Computed values

HCOOH on the (0001) surface of ruthenium precovered with 11.8 oxygen atoms per nm², periodic surface cell of 1.02 square nanometres | rev-vdW-DF2 | net QTAIM charge on the adsorbate 0.08 e | adsorption-induced work function shift Δφ -0.82 eV | upper end of the adsorbate's harmonic vibrational spectrum 3342 cm^-1
the gas-phase reaction SnCl3(NMe2) → SnHCl3 + MeN=CH2 | ωB97M(2)//PBE0-D3(BJ) (remark: not checked against measurements) | one-step enthalpic barrier at 298 K 250.6 kJ/mol
Rh(C2H4)2 adsorbed on Si-terminated MnP-type RhSi(011) (axes b < a < c) | optB88-vdW//rev-vdW-DF2 (remark: the same calculation in rev-vdW-DF2 missed its lab check) | formation energy, ΔE_form, using solid Rh, CH4 gas and H2 gas as references 2.68 eV
gas-phase ion-pair formation e⁻ + CrCp2 → CrCp⁺ + Cp⁻ + e⁻ | ωB97M-V//ωB97X-D3(BJ) (remark: not checked against measurements) | thermochemical threshold at 0 K 8.30 eV
Ir(111), with a quarter layer of O in fcc hollows (2×2), surface Ir atom (bonded to H and 9 Ir, and to Si of the adsorbate; 1.1 Å below the adsorbate-free surface's top heavy atom) beside reacted SiH2 (split into SiH (on Ir and O) and H (on Ir)), coverage 0.98 per nm² | r²SCAN on r²SCAN+rVV10 geometries (remark: other products may be lower) | Bader charge on Ir in the ground state -0.31 e | Bader charge on Ir in the core-hole state, including the charge of the hole -0.43 e
Pt(CH2)(CH3) adsorbate on PtSi(011) with Si termination, indexed with axes b < a < c | RPBE//rev-vdW-DF2 (remark: the same calculation in rev-vdW-DF2 missed its lab check) | formation energy, ΔE_form, using solid Pt, CH4 gas and H2 gas as references 1.69 eV
slab model of the tetragonal Hf0.5Zr0.5O2 (001) surface (P42/nmc, free-standing, 2 cation layers), Miller indices refer to a 3.6 × 3.6 × 5.2 Å cell, alternating Hf and Zr planes, clean surfaces, symmetry-constrained | r²SCAN+rVV10 (remark: not checked against measurements; keeps its phase only while its symmetry is held) | vertical distance from cation layer 1 to cation layer 2, counted from the surface and averaged over the upper and lower faces 2.680 Å
gas-phase reaction e + TeHCl → TeH + Cl⁺ + 2e | B2GP-PLYP-D3(BJ)//ωB97X-D3(BJ) (remark: not checked against measurements) | thermochemical threshold at 0 K 15.29 eV
unmodified Cu2O (111) surface, ordered monolayer of the phosphonic acid C12H11O3P (R-PO(OH)2 → RPO3H* + H*, R = biphenyl-4-yl, H* on a surface anion), molecular coverage 3.23 nm⁻², 1 per periodic cell | r²SCAN+rVV10 on rev-vdW-DF2 geometries (remark: not checked against measurements; a non-stoichiometric surface may be more stable; includes a rearrangement of the surface) | grafting energy per molecule from the vapour onto the ungrafted surface (favourable when negative) -3.04 eV
3-atom Ir cluster on TiN(111) terminated by a complete NH layer at the positions of the next N layer | r²SCAN+rVV10 (remark: an idealized termination; this method missed its lab check; reactions weren't searched for, so a lower one may exist) | energy of a surface-bond-breaking form relative to the ground-state intact form -1.89 eV
cubic boron monophosphide, substitutional Ge impurity at the B site (Ge_B), defect charge of +1 | r²SCAN + T-matrix (remark: not checked against measurements) | phonon-scattering resonance frequency f_res 5.0 THz
β-Si3N4(0001) slab terminated by 6.0 NH2 and 6.0 NH per square nanometer of surface, surface N atom (bonded to 2 H, and to C of the adsorbate; accepting an H bond from N; 0.7 Å above the adsorbate-free surface's top heavy atom) beside reacted W(CO)6 (turned into C6H2NO6W (with NH2 from the slab, on Si)), areal coverage of 0.67 per square nanometer | r²SCAN+rVV10 (remark: other products may be lower) | shortest N–H bond length 1.00 Å | largest bond length d(N–H) 1.01 Å | N–C(ads) bond length 1.32 Å | H-bond distance as acceptor, measured to the H on the donor N 2.36 Å
NiSi [Pnma], free-standing 0.77 nm thick (100) film, 12 atomic layers, both faces Si-terminated and cut 0.87 Å above the next Ni layer, with 5.4 Cl atoms/nm² adsorbed in an ordered layer on the top face | PBEsol on rescaled r²SCAN geometries (remark: not checked against measurements) | E_ads per Cl atom (vs. ½ Cl2, negative = exothermic, ZPE excluded) -2.22 eV
electron-impact fragmentation of SnFCl2 gas into the cation SnCl2⁺ and the atomic anion F⁻ | ωB97M-V//ωB97X-D3(BJ) (remark: not checked against measurements) | thermochemical threshold at 0 K 9.48 eV
an isolated pair of neutral Co and Re atoms, lowest electronic state found, classical scattering by the repulsive part of the potential, Re striking Co at rest, by laboratory energy | scalar-relativistic r²SCAN (remark: not checked against measurements) | stopping cross section due to elastic nuclear collisions at 416 eV 597 eV Å² | stopping cross section due to elastic nuclear collisions at 1248 eV 1200 eV Å² | stopping cross section due to elastic nuclear collisions at 4160 eV 2360 eV Å² | stopping cross section due to elastic nuclear collisions at 12479 eV 3980 eV Å²
the reaction SiClF3* → SiF3* + Cl* on Mo/Si-terminated tetragonal MoSi2(110) | harmonic transition-state theory on r²SCAN+rVV10//rev-vdW-DF2 (remark: the same calculation in rev-vdW-DF2 missed its lab check on barriers) | log10 k_fwd (s⁻¹) at 200 °C 7.7 | log10 k_fwd (s⁻¹) at 300 °C 8.5 | log10 k_fwd (s⁻¹) at 400 °C 9.1 | log10 of the reverse reaction rate per site in s⁻¹ at unit coverages and 300 °C -1.5 | reactive sticking coefficient at 300 °C (log10) -3.1
gaseous SeCl(SMe), name: chloro(methanethiolato)selenium | PBE0-D3(BJ)//ωB97X-D3(BJ) (remark: not checked against measurements) | IP_vert 8.90 eV | adiabatic ionization energy (AIE) 8.48 eV | EA_v 0.44 eV | EA_ad 1.66 eV | anion vertical detachment energy 2.88 eV
tetragonal YNi4As2 [P42/mnm, #136], r2SCAN-relaxed structure | r²SCAN + SOC + Boltzmann transport with a constant mean free path (remark: the same calculation in r2SCAN missed its lab check; a component's sign depends on the scattering that is assumed) | 295 K ordinary Hall coeff. (low field, B along a, − for electrons, + for holes) -0.954 ×10⁻¹⁰ m³/C | initial slope dρ_H/dB of the ordinary Hall resistivity at 295 K for B ∥ c (negative if electron-like) 2.44 ×10⁻¹⁰ m³/C | ordinary Hall coefficient R0 in the weak-field limit at 295 K, averaged over directions (negative for electron-like carriers) 0.177 ×10⁻¹⁰ m³/C
TS2 for cleavage of the Si–N bond of the SiBN model cluster Si(OH)3-NHBH2 by HF in water, 3 further explicit waters, etchant at 1 mol/L, associative path; at this point: Si-N breaks and H transfer | ωB97M-V/SMD//B3LYP-D4 | Si-N WBO (bond to leaving group) 0.47 | IAO charge on the central Si atom 1.90 e | IAO charge q(N) of the leaving atom -0.92 e
gas-phase reaction e + CBrI3 → CI3 + Br⁺ + 2e | ωB97M-V//ωB97X-D3(BJ) | thermochemical threshold at 0 K 13.85 eV
reaction W((CH3)3CN)(N(CH3)2)2* → W((CH3)3CN)(N(CH3)2)* + N(CH3)2* on W(110) | optB88-vdW//rev-vdW-DF2 (remark: the same calculation in rev-vdW-DF2 missed its lab check) | barrier height from the adsorbed reactant to the transition state 1.04 eV
added hydrogen atom in amorphous Cu50Zr50, averaged over cells | DFT-r2SCAN (remark: this method missed its lab check on diffusion barriers; a learned potential made the glass) | zero-point correction to the solution energy at the most stable site (from H2 gas) 0.08 eV | zero-point correction to the activation energy of permeation (from H2 gas) 0.04 eV | zero-point correction to the activation energy of diffusion -0.04 eV
amorphous In-Ga-Zn oxide (In:Ga:Zn = 3:1:1), O atom (neighbours Ga at 1.95 Å (which has 5 O), In at 2.12 Å (6 O), In at 2.18 Å (6 O), In at 2.18 Å (6 O)), defect-free, quenched sample 3 | HSE06 ΔSCF on r²SCAN geometries (remark: not checked against measurements; a learned potential made the glass) | O 1s chemical shift in binding energy, referenced to the average of all O sites in the defect-free film -0.06 eV
vapor-phase oxidative addition (OA) step Ni(CO)3 + HCl → NiHCl(CO)3 | ωB97X-D3(BJ) | Hirshfeld charge at the Ni center of the product 0.01 e